First-principles data

With RPBE//rev-vdW-DF2, we obtain for *CH2C(O)O + *O → *CHC(O)O + *OH on Ru(10-11) (remark: not checked against measurements) a ΔrE for separately adsorbed species of 0.51 eV. Calculations on the reaction Al (adatom) + Ga (top layer) → Al (top layer) + Ga (adatom) (incorporation of an adatom) on bare GaN(10-10) (1.32 nm² supercell) with rev-vdW-DF2//r2SCAN+rVV10 (remark: not checked against measurements) yield an E_inc (negative = favorable) of -1.73 eV. With LDA, we obtain for perovskite-phase SrTiO3 with Hf occupying 1 of the Ti sites in 4 formula units (P1 phase under (111) epitaxial strain of +2%, referred to pseudocubic axes a ≤ b ≤ c) (remark: not checked against measurements; for one orientation of the dopants; the cell is polar, so this may be a frozen ferroelectric's response; omits the quantum motion that keeps real SrTiO3 non-polar; includes local shifts around the defects) an ionic dipole moment per unit volume from formal charges of 13.3 μC/cm2. With r2SCAN, we obtain for wurtzite ZnO with Mg on 75% of the cation sites (stress-free, one quasi-random Mg36Zn12O48 cell) (remark: not checked against measurements) a clamped static relative permittivity perpendicular to the c axis of 5.98 and an ε∥(0) for E ∥ c at fixed strain of 7.23. With LAK on r2SCAN geometries, we obtain for InGaZnO4 (R3m) with Si on 25% of the In sites (3.1×10²¹ cm⁻³) (crystal with Ga and Zn in separate layers, periodic array of neutral dopants, at the undoped r2SCAN lattice, no spin-orbit coupling) (remark: the same calculation in HSE06 missed its lab check) a calculated shift in bandgap energy from the undoped to the doped crystal (host-like band edges) of -0.296 eV. With r2SCAN+rVV10, we obtain for a 4-layer stack of WSi2N4 in AbBcBbA BcCaCcB CaAbAaC AbBcBbA stacking (registry given bottom first, anions in caps) (remark: not checked against measurements) a V_2 − V_1 (mean electrostatic potential at each layer's atoms, layers numbered from the bottom) of 135.3 mV, a Δne transferred upwards from layer 1 to layer 2 of -2.68 ×10¹² cm⁻², a V_3 − V_2 (mean electrostatic potential at each layer's atoms, layers numbered from the bottom) of 134.4 mV, a Δne transferred upwards from layer 2 to layer 3 of -2.71 ×10¹² cm⁻², a V_4 − V_3 (mean electrostatic potential at each layer's atoms, layers numbered from the bottom) of 127.9 mV and a Δne transferred upwards from layer 3 to layer 4 of -2.68 ×10¹² cm⁻². With r2SCAN+rVV10, we obtain for substrate-free 1L h-BN with one adsorbed Y atom (remark: a further charge may be stable) a stable charge state at midgap Fermi level of 0.00 e. Calculations on the intermediate minimum on the reaction profile for Si–O scission by the F⁻ anion in the water-solvated SiO2 model cluster Si(OH)3-OSi(OSiH3)3 (3 further explicit waters, etchant at 1 mol/L, associative path; at this point: adduct) with ωB97M-V/SMD//B3LYP-D4 yield a Wiberg bond index (WBI) for the Si-O bond to the departing group of 0.54, a net atomic charge of the silicon centre from intrinsic atomic orbitals of 1.90 e, a partial charge on the leaving oxygen from intrinsic atomic orbital analysis of -1.03 e and a Wiberg bond order (WBO) of the new silicon–fluorine bond of 0.47. With r2SCAN+rVV10, we obtain for TiCl4 adsorbed on chlorinated rutile TiO2(110), with 2.6 terminal Cl and 2.6 bridging Cl per nm² (coverage 0.87 per nm², intact) (remark: not checked against measurements; depends on the slab's thickness) an adsorption energy (negative if bound) of -0.66 eV. With LC-ωPBE-D3(BJ)/SMD//B3LYP-D4 with no outer waters, we obtain for the aqueous equilibrium [Sn(NH3)4]²⁺ + NH3 ⇌ [Sn(NH3)5]²⁺ (remark: the same calculation in ωB97M-V/SMD missed its lab check; the method's mean absolute error on like measurements is 8.8 log units) a log₁₀ K_bind (25 °C) of -2.7. With r2SCAN, we obtain for an O atom (bonded to 2 In, 1 Ga and 1 Zn; 3.37 Å from the defect) at an O vacancy holding one H (charge +1; as H on metal; the missing O was bonded to 4 In; nearest metals In at 2.1 Å, In at 2.3 Å, In at 2.3 Å, In at 2.5 Å and Ga at 3.5 Å) in a-InGaZnO (In:Ga:Zn = 3:1:2) (remark: not checked against measurements; a learned potential made the glass; without the cell's charged background, about 0.2 eV higher per unit of positive charge; with the core hole its sign may differ) an O 1s binding energy shift in the initial-state approximation, relative to the O mean in the pristine film of 0.80 eV and an initial-state ΔBE(O 1s) vs. the same atom without the defect of 0.13 eV. Calculations on the reaction O-H* + Si2Cl6 → O-SiCl3* + SiHCl3 on methylated a-SiO2 representing SiOCH, with surface densities of 2.8 nm⁻² for Si-CH3 and 1.4 nm⁻² for OH (10 Pa gas pressure, 1.45 nm² cell) with transition-state theory on r2SCAN+rVV10 (remark: this method missed its lab check on sticking probabilities; one patch of a glass that a learned potential made; the slab may have a lower form; with estimated vibrations) yield a log10 of the prefactor of the reaction from the adsorbed state in s⁻¹ at 250 °C of 11.0 and a log10 k_fwd (k_fwd in s⁻¹, adsorbed reactant) at 250 °C of -3.8. With rev-vdW-DF2//r2SCAN+rVV10, we obtain for the reaction Sb (second layer) + Si (top layer) → Sb (top layer) + Si (second layer) (direct exchange between the top two layers; the two bonded atoms swap places directly, with no adatom or vacancy to help) on clean Si(001)-2×1 (2.36 nm² cell) (remark: not checked against measurements; a bare dimer is flat rather than buckled in some state; its electronic state is in doubt) an activation energy of 0.71 eV and a barrier for the reverse reaction of 1.80 eV. Calculations on the aqueous cleavage of the Si-N bond of Si(CH2SiH3)(OH)2-NHSiH3 (a cluster model of SiCN) by H3PO4 (3 further explicit waters, etchant at 1 mol/L, associative path) with ωB97M-V/SMD//B3LYP-D4 (remark: this method missed its lab check; ωB97M-V's Si-N barriers are far below those from measured etch rates) yield a ΔG‡ component at 25 °C from the electronic energy in vacuum of -61.6 kJ mol⁻¹, an implicit solvation contribution to the free energy barrier at 25 °C of 20.4 kJ mol⁻¹, a ZPE contribution to ΔG‡ at 25 °C of 18.6 kJ mol⁻¹, a thermal enthalpy contribution to the Gibbs free energy of activation at 25 °C of -5.3 kJ mol⁻¹ and an entropic contribution (−TΔS‡) to the Gibbs free energy of activation at 25 °C of 67.2 kJ mol⁻¹. With ωB97M-V//ωB97X-D3(BJ), we obtain for gaseous FeH2 (name: iron dihydride) a multiplicity of the electronic ground state of 5. With LC-ωPBE-D3(BJ)/SMD//B3LYP-D4, we obtain for wet-chemical oxidation of the Si-H bond in SiHF2-H with aqueous PAA (peracetic acid) (multistep oxidation in 1 M etchant with 3 extra explicit solvent waters) (remark: this method missed its lab check; the change with temperature is unreliable) a log10(k_Eyring/s⁻¹) per bond at 80 °C with 1 mol/L etchant of -2.8.